At the rev-vdW-DF2 level, the reaction AlH(CH3)2* → Al(CH3)2* + H* on Al-terminated θ-CuAl2(001) precovered with 1.1 iPr-amd per nm² (1.83 nm² cell, iPr-amd: N,N'-diisopropylacetamidinate) (remark: this method missed its lab check on clean surfaces' barriers) shows an activation barrier from the adsorbed reactant of 0.48 eV, a reverse activation barrier from the separately adsorbed products of 0.15 eV and an energy of the transition state relative to the gas-phase reactant of -1.07 eV.
According to rev-vdW-DF2, the H-transfer step from adsorbed CH$_{2}$CHCC to the Rh(100) surface, CH$_{2}$CHCC* → CHCHCC* + H* (remark: this method missed its lab check) has an activation barrier from the adsorbed reactant of 0.40 eV.
According to rev-vdW-DF2, the reaction Ru(dmbd)(CO)3* → Ru(CH3C(CH)C(CH2)CH3)(CO)3* + H* on Ru(0001) precovered with 10.1 H per nm² (1.59 nm² cell, dmbd: 2,3-dimethylbutadiene) (remark: this method missed its lab check on clean surfaces' barriers; a ligand is bound by another atom than usual; the search may have missed a lower arrangement of the layer) has an activation barrier from the adsorbed reactant of 0.66 eV.
At the r2SCAN+rVV10//rev-vdW-DF2 level, decomposition of adsorbed CH$_{2}$CO to adsorbed CH$_{2}$ and adsorbed CO on the Ir(100) surface (remark: the same calculation in rev-vdW-DF2 missed its lab check) shows an activation barrier from the adsorbed reactant of 0.62 eV and an energy of the transition state relative to the gas-phase reactant of -2.13 eV.
According to RPBE//rev-vdW-DF2, H abstraction from CH$_{3}$CH$_{2}$I* forming CH$_{3}$CHI* and H* on Mo(110) functionalized with 2.3 acac per nm² (1.75 nm² cell, acac: acetylacetonate) (remark: the layer has a lower arrangement that the search missed; the reactant is unbound in this method, so this means little) has an activation barrier from the adsorbed reactant of 1.39 eV.
According to r2SCAN+rVV10//rev-vdW-DF2, Ni(CH$_{2}$CHCH$_{2}$)$_{2}$(a) → Ni(CH$_{2}$CHCH$_{2}$)(a) + CH$_{2}$CHCH$_{2}$(a) at the Al-terminated NiAl(100) surface (remark: the same calculation in rev-vdW-DF2 missed its lab check) has an activation barrier from the adsorbed reactant of 0.00 eV and an energy of the transition state relative to the gas-phase reactant of -3.99 eV.
At the rev-vdW-DF2 level, *Al(CH$_{3}$CH(CH$_{2}$)CH$_{3}$)3Cl → *Al(CH$_{3}$CH(CH$_{2}$)CH$_{3}$)2Cl + *CH$_{3}$CH(CH$_{2}$)CH$_{3}$ on RuAl(110) (Al/Ru termination) (remark: this method missed its lab check; a lower path, on which other bonds change too, may exist) shows an activation barrier from the adsorbed reactant of 0.68 eV.